DFT results

Compound	Space group	Theory	Volume [Å³/atom]
AgPd2Te4	Fd-3m	r2SCAN+rVV10	26.5
C₁₉H₁₁NO₂RuS	P1̄, triclinic	r2SCAN+rVV10	10.8
Al₂La₃NiO₉	P3̄m1, trigonal	r2SCAN+U	11.0
BaLa4Cu5O12	P4/m	r2SCAN+U	13.2
B₂O₅Sn₂	P1, triclinic	r²SCAN	13.0
Ga₅MnRh₄	P4/mmm, tetragonal	r²SCAN	13.7
CoMgZr	Cmcm, orthorhombic	r²SCAN	18.6
Na2SrInF8	Pmmm	r²SCAN	13.5